Crystal	Symmetry	Case	Functional	Remark	Surface energy γ relative to the bulk crystal and gas-phase H2 [J m-2]
Si3Ge2Sn	Imm2	(100) surface, 4.0 Å film, hydrogen-capped	PET-MAD-S 1.6 (machine-learned potential)	-	0.326
Ge-IV(110)	-	H-passivated thin film, t = 4.9 Å	DFT-LDA	-	0.256
SiGe(0001)	R-3m	H-passivated thin film, t = 6.5 Å	DFT (PBE)	-	0.272
4H-SiC(10-10)	-	H-passivated thin film, t = 5.3 Å	DFT-LDA	doubtful: it includes the strain energy of another functional's geometry	-0.147